Calculated properties

When AuAgIn2 (P3m1, No. 156) (at 3 GPa) is calculated with TPSS, the calculated bandgap energy is 0.00 eV.